Within r2SCAN with the gap of HSE06, with independent particles, Au4Hf3Sn4 (space group I-42m, No. 121) is found to have an optical constant k of the film at 193 nm of 1.96, a film RI at 193 nm of 1.24 and an absorber thickness for OD = 3 at λ = 193 nm of 57 nm.
A (02-21)-oriented surface of AlNb6Ti (space group R-3m, No. 166) was studied in DFT-PBEsol, where its surface energy σ equals 2.42 J/m^2.
Measurements on ZnSb2O6 (tetragonal, C4 type, P42/mnm) find a density of 6.75 g/cm³. Within DFT-r2SCAN, zinc antimonate (space group P-31m, No. 162) is found to have a D_calc of 6.42 g cm⁻³, an energy relative to the most stable decomposition products of 79 meV/atom and an E_coh of 4.15 eV atom⁻¹.
Ac2CuSbTe5 (space group Pnma, No. 62) was studied in DFT-r2SCAN, where its D_calc equals 7.21 g cm⁻³, its energy relative to the most stable decomposition products equals 41 meV/atom and its E_coh equals 3.86 eV atom⁻¹.
Within HSE06, on the structure from r2SCAN+U, MnTiGeO5 (space group Pnnm) is found to have an ion-clamped dielectric constant of 4.10.
Within r2SCAN+U, of the electrons alone, at long wavelengths, RhVO4 (space group I41md) is found to have a birefringence of 0.235 and a refractive index of 3.969.
A (001)-oriented surface of BiHfO4Sr (space group I4mm, No. 107) was studied in DFT-r2SCAN (remark: perhaps lowered by a distortion), where its surface energy σ equals 0.51 J/m^2.
CrThAsO6 (space group P-31c) (temperature: 300) was studied in r2SCAN+U (remark: without scattering by spins), where its maximum directional κ_L at 300 K from the r2SCAN+U phonon Boltzmann transport equation equals 10.35 W/(m·K), its average lattice thermal conductivity of the isotopically pure crystal at 300 K (BTE, r2SCAN+U) equals 10.06 W/(m·K), its a-axis lattice thermal conductivity κ_lat at 300 K (r2SCAN+U, phonon BTE) equals 10.35 W/(m·K), its b-axis κ_L at 300 K from the phonon BTE with r2SCAN+U equals 10.35 W/(m·K) and its κ_ph ∥ c (300 K, BTE, r2SCAN with Hubbard U) equals 9.39 W/(m·K).
S6SnZn4 (space group C222, No. 21) was studied in HSEsol, where its enthalpy of formation equals -0.81 eV atom⁻¹.
AsAu2SbTe2 (space group P2_1/c, No. 14) (temperature: 300) was studied in r2SCAN+rVV10, where its r2SCAN-BTE phonon thermal conductivity at 300 K, maximised over all directions equals 3.35 W/(m·K), its isotropic average of the lattice thermal conductivity tensor at 300 K without isotopic disorder (phonon Boltzmann equation, r2SCAN meta-GGA) equals 2.43 W/(m·K), its proportion of heat-carrying phonon scattering due to four-phonon interactions in an r2SCAN BTE calculation at 300 K equals 9.1 %, its phonon mean free path at which the normalized cumulative κ_L reaches 0.5 (BTE with r2SCAN, T = 300 K) equals 46.3 nm, its r2SCAN phonon thermal conductivity in the a direction at 300 K from Boltzmann transport theory equals 2.62 W/(m·K) and its b-axis lattice thermal conductivity at 300 K from the Boltzmann transport equation with r2SCAN equals 1.42 W/(m·K).
A (11-1)-oriented surface of F10Ga4O2 (space group C2/m, No. 12) was studied in r2SCAN+rVV10 (remark: may be polar), where its surface energy σ equals 0.89 J/m^2.
AlGaO3 (space group R-3, No. 148) (temperature: 300, bands: hse06, carriers: electrons, doping: 19) was studied in strained cells' stresses (r2SCAN), where its longitudinal elastic constant c_l (input to AMSET) equals 414 GPa.